First-principles data

With r2SCAN meta-GGA, we obtain for a film of a-Zn0.9Hf0.1O1.1 on GaN (remark: a learned potential made the glass) a density of the insulating layer of 5.945 g/cm3 and an optical dielectric constant of the insulator of 4.163.

Calculations on β-W (100) deposited on WP2 (010) with r²SCAN+rVV10 yield an interface separation energy of 3.70 J/m², a shortest nearest-neighbour distance across the interface of 2.33 angstrom and a ΔΦ (film relative to the substrate) of -0.68 eV.

With r²SCAN+rVV10 with HSE06 band edges, we obtain for hexagonal MoTe2 (0001) grown on As2SO6 (001) a valence band step from the substrate to the film of 2.85 eV and a conduction band step from the substrate to the film of -1.66 eV.

Calculations on the Sn (100)/α-In2Se3 monolayer (tetrahedral In down) junction with r²SCAN+rVV10 yield an ideal work of separation (unrelaxed) of 0.309 J/m², a monolayer–substrate separation of 3.432 angstrom, a work function Φ of the contact of 4.190 eV and a vacuum level with the sheet relative to that without it of 1.415 eV.

With r²SCAN+rVV10, we obtain for 1T'-MoTe2 (001) deposited on Cs2HgO2 (110) a shortest nearest-neighbour distance across the interface of 3.69 angstrom and an interfacial dipole of 0.91 eV.

With r²SCAN+rVV10, we obtain for Cu(111) on Li2O(110) (antifluorite structure) an equilibrium interfacial distance d_0 of 2.17 angstrom.

With r²SCAN+rVV10 with HSE06 band edges, we obtain for B2O3 (01-11) grown on cubic CdSe (110) a valence band step from the substrate to the film of -3.69 eV and a conduction band step from the substrate to the film of 3.43 eV.

With r²SCAN+rVV10, we obtain for Cu(001) on BiOCl(001) (matlockite structure) an equilibrium interfacial distance d_0 of 2.45 angstrom.

With r²SCAN+rVV10, we obtain for Cu3NbSe4 (110) deposited on Rb2O (110) an interface separation energy of 1.34 J/m², a shortest nearest-neighbour distance across the interface of 1.79 angstrom and an interfacial dipole of 0.97 eV.

Calculations on InGaSb2 (100) [zincblende (110)] grown on HgCdTe2 (100) [zincblende (110)], fit 3 with r²SCAN+rVV10 with HSE06 band edges (remark: not checked against measurements) yield a valence band step from the substrate to the film of 0.49 eV and a conduction band step from the substrate to the film of 0.17 eV.

Calculations on Al0.625Ga0.375As0.5625P0.4375/Al0.5Ga0.5As on GaAs0.8125P0.1875(001) with HSE06+SOC yield a conduction band step from the first layer to the second layer of 0.221 eV, a valence band step from the second layer to the first layer of -0.287 eV, a calculated band gap E_g of the first layer of 1.955 eV and a calculated band gap E_g of the second layer of 1.890 eV.

With r²SCAN+rVV10 with HSE06 band edges, we obtain for hexagonal CdS (10-10) grown on TcP3 (100) a valence band step from the substrate to the film of -1.31 eV and a conduction band step from the substrate to the film of -0.07 eV.

Calculations on Pt (111) deposited on SnO2 (101) with r²SCAN+rVV10 yield an equilibrium interfacial distance d_0 of 1.88 angstrom.

With r²SCAN with HSE06 band edges, we obtain for a NiRu/a-HfO2 gate stack (remark: a learned potential made the glass; doubtful) a hole barrier height of 3.494 eV.

With r²SCAN+rVV10, we obtain for BaSe (100) deposited on Ba2ZrO4 (001) an interface separation energy of 0.44 J/m², a shortest nearest-neighbour distance across the interface of 3.03 angstrom and an interfacial dipole of 0.72 eV.

With r²SCAN+rVV10 with HSE06 band edges, we obtain for a MoxW1−xTe2 (x = 0.75)/PtTe2 heterobilayer (remark: this method failed a lab check: barrier for holes) a valence band step from the top layer to the bottom layer of 0.510 eV.

Calculations on Ta5Si3 on Si(001) with r2SCAN meta-GGA yield an interface energy per unit area of 1.63 J/m².

Calculations on P42/mnm V8N(100) on R-3c LaAlO3(11-20) with r²SCAN+rVV10 yield a shortest nearest-neighbour distance across the interface of 1.97 angstrom and an interfacial dipole of 1.52 eV.

With r²SCAN+rVV10, we obtain for orthorhombic BaTiO3 (100) deposited on AgScO2 (01-12) an interface separation energy of 1.27 J/m², a shortest nearest-neighbour distance across the interface of 1.93 angstrom and an interfacial dipole of 0.09 eV.

Calculations on a CoSn2/c-BN (110) stack with r²SCAN with HSE06 band edges (remark: this method failed its lab check) yield an electron barrier height of 2.22 eV and a hole barrier height of 3.57 eV.

Calculations on a fcc Co (111)/BaZrN2 (001) Schottky contact with r²SCAN+rVV10 with HSE06 band edges (remark: this method failed a lab check: a barrier's change between two metals on one substrate) yield an electron barrier height of 1.66 eV and a hole barrier height of 0.32 eV.

Calculations on Fm-3m NiSi2(110) on Cmcm Ta3N5(001) with r²SCAN+rVV10 yield a shortest nearest-neighbour distance across the interface of 1.80 angstrom and an interfacial dipole of 0.57 eV.

With r²SCAN+rVV10, we obtain for P42/mnm SnO2(110) on Fmmm Rb2P3(001) an interface separation energy of 0.75 J/m², a shortest nearest-neighbour distance across the interface of 2.74 angstrom and an interfacial dipole of 4.38 eV.

With r²SCAN+rVV10, we obtain for the IrTe2/ZrS3 monolayer junction an ideal work of separation (unrelaxed) of 0.290 J/m², a monolayer–substrate separation of 3.424 angstrom and a work function Φ of the contact of 5.170 eV.

With r²SCAN+rVV10, we obtain for AlB2 (10-12) deposited on Si (100) (remark: this method failed a lab check: work of separation) an interface separation energy of 2.20 J/m².

With r2SCAN meta-GGA, we obtain for amorphous Ge0.8Hf0.2O2 on GaN (remark: a learned potential made the glass) a density of the insulating layer of 4.309 g/cm3 and an optical dielectric constant of the insulator of 2.730.

With r2SCAN meta-GGA, we obtain for a TiGe2/ZnO (10-10) stack an interface energy per unit area of -1.94 J/m².

With HSE06+SOC, we obtain for the interface of Ge with Si1−xGex (x = 0.625) on a (110) Ge substrate a conduction band step from the first layer to the second layer of -0.056 eV, a valence band step from the second layer to the first layer of 0.243 eV, a calculated band gap E_g of the first layer of 0.716 eV and a calculated band gap E_g of the second layer of 0.903 eV.

Calculations on P21/m ZrTe3(001) on F-43m CdTe(110) with r²SCAN+rVV10 (remark: this method failed a lab check: work of separation) yield an interface separation energy of 0.24 J/m².

Calculations on NaYS2 (10-14) deposited on LaCuOS (001) with r²SCAN+rVV10 yield an interface separation energy of 1.39 J/m², a shortest nearest-neighbour distance across the interface of 2.25 angstrom and an interfacial dipole of -0.53 eV.

With r²SCAN with hybrid band edges, we obtain for a film of a-Nb0.6P0.4O2.5 on GaN (remark: a learned potential made the glass; this method failed a lab check: barrier for electrons) an electron barrier height of 1.21 eV.

With r²SCAN+rVV10 with HSE06 band edges, we obtain for a NiGe (011)/Cu2MgSiSe4 (110) Schottky contact (remark: this method failed a lab check: a barrier's change between two metals on one substrate) an electron barrier height of 1.15 eV and a hole barrier height of 0.97 eV.